DFT results

nickel-hafnium-zirconium metallic glass (55 at.% Ni, 25 at.% Hf and 20 at.% Zr)
functional: r2SCAN
remark: a learned potential made the glass; this method failed its lab check
total thermal conductivity (600 K): 8.91 W/(m K)

amorphous tantalum-zirconium-nitrogen (61 at.% Ta, 26 at.% Zr and 13 at.% N)
functional: r2SCAN
remark: a learned potential made the glass; some cells are partly ordered; this method failed its lab check
total thermal conductivity (100 K): 1.79 W/(m K)
total thermal conductivity (150 K): 2.53 W/(m K)
total thermal conductivity (200 K): 3.25 W/(m K)
total thermal conductivity (250 K): 3.96 W/(m K)
total thermal conductivity (400 K): 6.11 W/(m K)
total thermal conductivity (500 K): 7.58 W/(m K)

amorphous W76Zn24
functional: r2SCAN
remark: a learned potential made the glass; some cells are partly ordered; this method failed its lab check
total thermal conductivity (600 K): 9.38 W/(m K)

nickel-tungsten-tantalum-boron metallic glass (50 at.% Ni, 24 at.% W, 14 at.% Ta and 12 at.% B)
functional: r2SCAN
remark: a learned potential made the glass; this method failed its lab check
total thermal conductivity (100 K): 1.99 W/(m K)
total thermal conductivity (150 K): 2.84 W/(m K)
total thermal conductivity (200 K): 3.66 W/(m K)
total thermal conductivity (250 K): 4.46 W/(m K)
total thermal conductivity (400 K): 6.85 W/(m K)
total thermal conductivity (500 K): 8.46 W/(m K)

a-Zr5TaN4
functional: r2SCAN
remark: a learned potential made the glass; some cells are partly ordered; this method failed its lab check
total thermal conductivity (600 K): 5.87 W/(m K)

amorphous W56N39Mo5
functional: r2SCAN
remark: a learned potential made the glass; this method failed its lab check
total thermal conductivity (100 K): 1.44 W/(m K)
total thermal conductivity (150 K): 2.02 W/(m K)
total thermal conductivity (200 K): 2.55 W/(m K)
total thermal conductivity (250 K): 3.07 W/(m K)
total thermal conductivity (400 K): 4.59 W/(m K)
total thermal conductivity (500 K): 5.61 W/(m K)

nickel-tantalum-tungsten-phosphorus metallic glass (55 at.% Ni, 17 at.% Ta, 5 at.% W and 23 at.% P)
functional: r2SCAN
remark: a learned potential made the glass; this method failed its lab check
total thermal conductivity (600 K): 8.27 W/(m K)

amorphous zirconium-tantalum-boron-nitrogen (50 at.% Zr, 10 at.% Ta, 5 at.% B and 35 at.% N)
functional: r2SCAN
remark: a learned potential made the glass; some cells are partly ordered; this method failed its lab check
total thermal conductivity (100 K): 1.23 W/(m K)
total thermal conductivity (150 K): 1.75 W/(m K)
total thermal conductivity (200 K): 2.23 W/(m K)
total thermal conductivity (250 K): 2.71 W/(m K)
total thermal conductivity (400 K): 4.14 W/(m K)
total thermal conductivity (500 K): 5.10 W/(m K)

amorphous zirconium-nitrogen (63 at.% Zr and 37 at.% N)
functional: r2SCAN
remark: a learned potential made the glass; some cells are partly ordered; this method failed its lab check
total thermal conductivity (100 K): 1.35 W/(m K)
total thermal conductivity (150 K): 1.89 W/(m K)
total thermal conductivity (200 K): 2.39 W/(m K)
total thermal conductivity (250 K): 2.87 W/(m K)
total thermal conductivity (400 K): 4.30 W/(m K)
total thermal conductivity (500 K): 5.26 W/(m K)

amorphous Si56W44
functional: r2SCAN
remark: a learned potential made the glass; this method failed its lab check
total thermal conductivity (100 K): 1.28 W/(m K)
total thermal conductivity (150 K): 1.81 W/(m K)
total thermal conductivity (200 K): 2.30 W/(m K)
total thermal conductivity (250 K): 2.79 W/(m K)
total thermal conductivity (400 K): 4.26 W/(m K)
total thermal conductivity (500 K): 5.28 W/(m K)

tungsten-titanium-aluminum metallic glass (68 at.% W, 17 at.% Ti and 15 at.% Al)
functional: r2SCAN
remark: a learned potential made the glass; some cells are partly ordered; this method failed its lab check
total thermal conductivity (600 K): 9.65 W/(m K)

W3Ir2 metallic glass
functional: r2SCAN
remark: a learned potential made the glass; this method failed its lab check
total thermal conductivity (600 K): 10.4 W/(m K)